Simulation summary

Fe2Co3Ni (space group Cmmm, No. 65) was studied in DFT-r2SCAN, where its shear modulus μ equals 98.1 GPa, its Young modulus equals 253 GPa, its ν equals 0.29, its ρ equals 8.60 g/cm3, its bulk modulus (K) equals 202 GPa and its elastic anisotropy index Aᵁ equals 1.6.
Ag2Mn3S6 (space group C2/m, No. 12) was studied in DFT-r2SCAN, where its shortest Mn–S bond length equals 2.38 angstrom and its shortest Ag–S bond length equals 2.52 angstrom.
Within DFT-r2SCAN, Ta2FeCo3 (space group R-3m, No. 166) is found to have a Ta-site Vzz of -0.22 ×10²¹ V/m², a tantalum electric field gradient (EFG) asymmetry parameter of 0.00, a magnitude of e²qQ/h at the Ta site of 16.9 MHz, a frequency of the uppermost Ta NQR line of 3.62 MHz, a Fe-site Vzz of -0.55 ×10²¹ V/m² and an iron electric field gradient (EFG) asymmetry parameter of 0.00.
La2Pd4Cu3 (space group Cmce, No. 64) was studied in DFT-r2SCAN, where its E_form equals -0.54 eV per atom.
Within r2SCAN+rVV10, AgMnP2S6 (space group C2) is found to have an Ag-site Vzz of -1.82 ×10²¹ V/m², a silver electric field gradient (EFG) asymmetry parameter of 0.29, a Mn-site Vzz of 1.88 ×10²¹ V/m², a manganese electric field gradient (EFG) asymmetry parameter of 0.55, a magnitude of e²qQ/h at the Mn site of 15.0 MHz and a frequency of the uppermost Mn NQR line of 4.29 MHz.
The 119Sn Mössbauer effect in K5SnAs3 (space group P2_1/c, No. 14) was studied in r2SCAN+rVV10, where its Sn Mössbauer isomer shift with respect to CaSnO3 or SnO2 equals 1.72 mm/s, its nuclear quadrupole splitting of Sn equals 0.61 mm/s, its Sn-site Vzz equals -6.63 ×10²¹ V/m² and its tin electric field gradient (EFG) asymmetry parameter equals 0.81.
Within DFT-r2SCAN, Hf2TiPt4Sb4 (space group I-42m) is found to have an E_form of -0.93 eV per atom.
Within r2SCAN+rVV10, C18H26Mo4N6O14 (space group P-1, No. 2) is found to have an in-plane me* of 2.3 mₑ, an electron DOS effective mass of 7.6 mₑ, an effective density of states in the conduction band at room temperature of 5.3e+20 cm⁻³, an energy offset of the second conduction band from the first of 0.11 eV, an effective mass of a hole (m*h) of 27 mₑ and an in-plane mh* of 43 mₑ.
Pr2Fe17C3 (space group R-3m) was studied in DFT-r2SCAN, where its average Bader volume of Pr equals 18.1 Å3, its average Bader volume of Fe equals 12.7 Å3 and its average Bader volume of C equals 10.5 Å3.
Ba8Zn (space group Fmmm, No. 69) was studied in DFT-r2SCAN, where its average Bader charge of Ba equals 0.22 e and its average Bader charge of Zn equals -1.77 e.
LiBeAs (space group P4/nmm, No. 129) was studied in DFT-r2SCAN, where its electron effective mass m* equals 0.33 mₑ.
Within DFT-r2SCAN, FrBi4F13 (space group I-4, No. 82) is found to have an atomic volume of 16.1 Å3/atom.
CaFe2P2 (space group I4/mmm, No. 139) was studied in DFT-r2SCAN, where its orbital-resolved DOS at EF for Ca 3d (eV⁻¹ per Ca atom) equals 0.040, its orbital-resolved DOS at EF for Fe 3d (eV⁻¹ per Fe atom) equals 0.20 and its orbital-resolved DOS at EF for P 3p (eV⁻¹ per P atom) equals 0.036.
Sr3Pd2Pt7 (space group R-3m, No. 166) was studied in DFT-r2SCAN, where its ρλ figure of merit along the worst transport axis equals 61.8 ×10⁻¹⁶ Ω m².
Within r2SCAN+rVV10, Na2BaBiH (space group P4/mmm, No. 123) is found to have an E_above_hull of 67 meV atom⁻¹, a cohesive energy of the solid of 2.51 eV per atom, a ρ of 4.79 g/cm3 and a formation energy per atom including spin-orbit coupling of -0.627 eV per atom.
Within DFT-r2SCAN, Nb2Pt9Ga (space group P4/mmm, No. 123) is found to have a Nb-site Vzz of 1.86 ×10²¹ V/m², a niobium electric field gradient (EFG) asymmetry parameter of 0.00, a magnitude of e²qQ/h at the Nb site of 14.4 MHz, a frequency of the uppermost Nb NQR line of 2.40 MHz, a Ga-site Vzz of 1.18 ×10²¹ V/m² and a gallium electric field gradient (EFG) asymmetry parameter of 0.00.